Relaxed structures from a DFT study of the step O-H* + O-Si(SiCl3)Cl2* → (O)2Si(SiCl3)Cl* + HCl (earlier: Si2Cl6 binds at O-H and loses Cl as HCl; SiCl3 = trichlorosilyl) on amorphous InGaZnO4 with 6.9 OH per nm²

They can include metastable forms, forms that only their symmetry keeps from distorting, and reference structures, such as a clean host or a free molecule. Many lattices were held, and may come from another functional. Learned potentials proposed many of the starting structures, and made any amorphous part.

A slab (4 Cl, 12 Ga, 12 H, 12 In, 55 O, 2 Si and 12 Zn atoms), relaxed in r2SCAN+rVV10 with the first 49 atoms held:
109
Lattice="10.829 0 0 0.3179 10.7511 0 0 0 25" pbc="T T F"
H 6.159 1.301 4.788
H 9.985 6.903 4.75
O 6.706 1.677 5.482
H 1.832 8.44 5.487
O 10.09 6.826 5.7
O 8.868 9.608 5.8
H 6.772 5.285 5.884
O 2.513 8.651 6.131
H 3.297 10.146 6.311
O 6.423 4.947 6.713
Zn 3.717 7.121 6.652
Zn 6.086 3.032 6.78
O 2.601 5.678 6.766
Zn 0.766 6.134 6.838
Ga 9.493 8.29 6.821
In 7.698 0.346 6.874
O 3.888 10.652 6.912
O 5.386 7.717 7.192
O 0.259 7.92 7.801
O 4.489 2.702 7.864
Ga 4.83 9.322 7.923
O 7.258 2.042 8.019
O 1.716 3.176 7.993
Zn 1.709 9.127 7.986
H 9.552 5.044 8.146
O 6.345 10.305 8.126
In 2.622 1.39 8.152
O 10.501 5.272 8.197
O 8.415 7.617 8.2
In 3.377 4.463 8.328
In 6.727 6.307 8.395
O 9.246 10.39 8.537
O 0.994 0.127 8.631
O 3.435 8.628 8.993
O 4.987 5.459 9.332
Ga 10.218 0.599 9.431
In 5.629 1.426 9.35
O 8.09 4.944 9.369
O 9.913 2.411 9.484
Zn 8.079 2.971 9.499
In 7.68 9.351 9.533
In 0.573 3.853 9.64
In 10.23 7.105 9.588
O 3.678 0.929 9.87
O 2.184 5.177 9.933
Zn 4.381 7.154 10.131
O 6.286 7.765 10.135
O 6.467 2.804 10.714
Zn 2.419 8.978 10.718
O 0.562 8.515 10.631
O 6.607 0.084 10.733
O 1.532 2.362 10.878
Zn 5.654 4.556 11.038
O 10.4 5.538 10.969
Ga 8.668 4.986 11.191
O 8.764 8.318 11.198
O 9.951 0.356 11.279
Ga 2.892 1.194 11.622
O 3.304 7.315 11.661
Ga 7.11 7.549 11.844
Ga 10.27 9.344 11.838
O 8.912 3.321 11.98
In 2.284 5.43 12.029
O 7.167 5.716 11.983
O 3.032 10.107 12.084
In 10.751 2.185 12.221
In 6.524 1.241 12.377
O 4.217 4.55 12.369
O 4.445 1.631 12.652
Zn 4.077 8.597 12.934
O 5.998 8.552 12.916
O 1.641 1.36 13.224
O 0.958 4.067 13.311
Ga 4.715 3.235 13.534
O 1.269 6.622 13.543
O 10.768 9.652 13.591
O 6.591 2.94 13.776
Ga 8.392 3.363 13.784
O 7.363 0.041 13.924
Zn 1.854 10.322 13.925
H 1.821 7.311 13.984
O 9.72 2.104 14.212
O 8.387 7.882 14.204
Ga 7.03 9.141 14.336
O 9.116 4.912 14.428
Zn 9.189 0.32 14.538
Ga 0.235 5.363 14.533
O 2.807 8.694 14.455
In 1.519 2.565 14.888
Cl 4.783 6.191 14.951
Zn 10.326 8.436 15.004
O 3.63 3.153 15.064
Ga 8.561 6.416 15.334
H 3.148 8.694 15.357
H 3.712 3.94 15.62
O 1.378 0.673 15.781
O 10.367 6.707 15.752
O 6.088 8.766 15.884
O 1.021 4.312 15.962
O 9.943 10.03 16.136
H 0.606 0.437 16.315
Si 5.911 7.252 16.391
O 7.257 6.398 16.599
H 0.641 4.418 16.839
H 9.301 9.946 16.847
Cl 2.785 8.209 17.807
Si 4.482 7.129 18.223
Cl 3.919 5.179 18.508
Cl 5.277 7.832 19.962

A slab (4 Cl, 12 Ga, 12 H, 12 In, 55 O, 2 Si and 12 Zn atoms), relaxed in rev-vdW-DF2 with the first 49 atoms held:
109
Lattice="10.829 0 0 0.3179 10.7511 0 0 0 25" pbc="T T F"
H 6.159 1.301 4.788
H 9.985 6.903 4.75
O 6.706 1.677 5.482
H 1.832 8.44 5.487
O 10.09 6.826 5.7
O 8.868 9.608 5.8
H 6.772 5.285 5.884
O 2.513 8.651 6.131
H 3.297 10.146 6.311
O 6.423 4.947 6.713
Zn 3.717 7.121 6.652
Zn 6.086 3.032 6.78
O 2.601 5.678 6.766
Zn 0.766 6.134 6.838
Ga 9.493 8.29 6.821
In 7.698 0.346 6.874
O 3.888 10.652 6.912
O 5.386 7.717 7.192
O 0.259 7.92 7.801
O 4.489 2.702 7.864
Ga 4.83 9.322 7.923
O 7.258 2.042 8.019
O 1.716 3.176 7.993
Zn 1.709 9.127 7.986
H 9.552 5.044 8.146
O 6.345 10.305 8.126
In 2.622 1.39 8.152
O 10.501 5.272 8.197
O 8.415 7.617 8.2
In 3.377 4.463 8.328
In 6.727 6.307 8.395
O 9.246 10.39 8.537
O 0.994 0.127 8.631
O 3.435 8.628 8.993
O 4.987 5.459 9.332
Ga 10.218 0.599 9.431
In 5.629 1.426 9.35
O 8.09 4.944 9.369
O 9.913 2.411 9.484
Zn 8.079 2.971 9.499
In 7.68 9.351 9.533
In 0.573 3.853 9.64
In 10.23 7.105 9.588
O 3.678 0.929 9.87
O 2.184 5.177 9.933
Zn 4.381 7.154 10.131
O 6.286 7.765 10.135
O 6.467 2.804 10.714
Zn 2.419 8.978 10.718
O 0.555 8.517 10.651
O 6.576 0.066 10.758
O 1.536 2.373 10.925
O 10.412 5.536 10.991
Zn 5.633 4.553 11.071
Ga 8.668 4.981 11.212
O 8.76 8.314 11.229
O 9.937 0.361 11.298
Ga 2.908 1.196 11.648
O 3.304 7.307 11.676
Ga 7.096 7.546 11.861
Ga 10.274 9.346 11.885
O 8.912 3.32 12.039
O 7.158 5.704 12.018
In 2.264 5.421 12.064
O 3.025 10.104 12.103
In 10.757 2.174 12.281
In 6.545 1.239 12.409
O 4.217 4.558 12.43
O 4.456 1.622 12.697
O 6.001 8.529 12.977
Zn 4.077 8.6 12.956
O 1.655 1.357 13.294
O 0.966 4.072 13.39
Ga 4.709 3.229 13.602
O 1.258 6.648 13.595
O 10.766 9.665 13.652
O 6.596 2.929 13.835
Ga 8.398 3.381 13.86
O 7.343 0.038 14.001
H 1.845 7.32 14.048
Zn 1.869 10.322 14.013
O 9.732 2.108 14.294
O 8.4 7.889 14.339
Ga 7.012 9.128 14.424
O 9.122 4.922 14.545
O 2.828 8.68 14.511
Zn 9.158 0.329 14.638
Ga 0.26 5.376 14.63
In 1.523 2.553 14.982
Cl 4.771 6.154 15.093
Zn 10.342 8.444 15.083
O 3.658 3.119 15.163
H 3.199 8.687 15.414
Ga 8.568 6.42 15.484
H 3.747 3.918 15.72
O 1.42 0.655 15.894
O 10.396 6.718 15.876
O 6.05 8.773 15.981
O 1.074 4.325 16.07
O 10.005 10.066 16.24
H 0.604 0.411 16.383
Si 5.896 7.254 16.524
O 7.259 6.406 16.761
H 0.645 4.399 16.94
H 9.366 9.966 16.966
Cl 2.746 8.226 17.911
Si 4.463 7.168 18.37
Cl 3.916 5.209 18.726
Cl 5.261 7.943 20.095

A slab (4 Cl, 12 Ga, 12 H, 12 In, 55 O, 2 Si and 12 Zn atoms), relaxed in PBEsol with the first 49 atoms held:
109
Lattice="10.829 0 0 0.3179 10.7511 0 0 0 25" pbc="T T F"
H 6.159 1.301 4.788
H 9.985 6.903 4.75
O 6.706 1.677 5.482
H 1.832 8.44 5.487
O 10.09 6.826 5.7
O 8.868 9.608 5.8
H 6.772 5.285 5.884
O 2.513 8.651 6.131
H 3.297 10.146 6.311
O 6.423 4.947 6.713
Zn 3.717 7.121 6.652
Zn 6.086 3.032 6.78
O 2.601 5.678 6.766
Zn 0.766 6.134 6.838
Ga 9.493 8.29 6.821
In 7.698 0.346 6.874
O 3.888 10.652 6.912
O 5.386 7.717 7.192
O 0.259 7.92 7.801
O 4.489 2.702 7.864
Ga 4.83 9.322 7.923
O 7.258 2.042 8.019
O 1.716 3.176 7.993
Zn 1.709 9.127 7.986
H 9.552 5.044 8.146
O 6.345 10.305 8.126
In 2.622 1.39 8.152
O 10.501 5.272 8.197
O 8.415 7.617 8.2
In 3.377 4.463 8.328
In 6.727 6.307 8.395
O 9.246 10.39 8.537
O 0.994 0.127 8.631
O 3.435 8.628 8.993
O 4.987 5.459 9.332
Ga 10.218 0.599 9.431
In 5.629 1.426 9.35
O 8.09 4.944 9.369
O 9.913 2.411 9.484
Zn 8.079 2.971 9.499
In 7.68 9.351 9.533
In 0.573 3.853 9.64
In 10.23 7.105 9.588
O 3.678 0.929 9.87
O 2.184 5.177 9.933
Zn 4.381 7.154 10.131
O 6.286 7.765 10.135
O 6.467 2.804 10.714
Zn 2.419 8.978 10.718
O 0.565 8.513 10.631
O 6.568 0.068 10.739
O 1.533 2.358 10.892
Zn 5.672 4.571 11.05
O 10.41 5.535 10.968
Ga 8.681 4.976 11.189
O 8.768 8.318 11.193
O 9.947 0.354 11.278
Ga 2.898 1.189 11.626
O 3.293 7.312 11.646
Ga 7.118 7.538 11.843
Ga 10.281 9.345 11.842
O 8.915 3.308 11.979
In 2.301 5.413 12.04
O 7.183 5.705 11.989
O 3.047 10.098 12.089
In 10.759 2.17 12.239
In 6.527 1.245 12.375
O 4.274 4.623 12.429
O 4.445 1.648 12.656
Zn 4.083 8.595 12.904
O 5.985 8.457 12.973
O 1.656 1.33 13.238
O 0.963 4.042 13.326
Ga 4.724 3.245 13.537
O 1.345 6.568 13.6
O 10.798 9.636 13.593
O 6.594 2.921 13.793
Ga 8.395 3.343 13.784
O 7.373 0.019 13.893
H 1.894 7.302 14.021
Zn 1.882 10.296 13.98
O 9.715 2.077 14.214
O 8.418 7.889 14.169
Ga 7.043 9.124 14.34
O 9.119 4.883 14.441
O 2.837 8.625 14.447
Zn 9.18 0.293 14.538
Ga 0.25 5.34 14.558
In 1.541 2.542 14.902
Zn 10.324 8.429 15.012
O 3.646 3.201 15.075
Ga 8.533 6.407 15.284
H 3.235 8.549 15.337
H 3.687 4.014 15.616
O 10.344 6.693 15.742
O 1.41 0.644 15.799
O 6.184 8.889 15.939
O 1.032 4.28 15.997
O 10.025 10.047 16.13
H 0.573 0.39 16.25
O 7.15 6.344 16.442
H 0.544 4.3 16.838
Cl 4.218 6.774 16.871
Si 6.157 7.558 16.854
H 9.415 9.949 16.887
Si 6.619 8.253 19.038
Cl 8.48 9.173 19.025
Cl 5.266 9.621 19.73
Cl 6.729 6.713 20.379
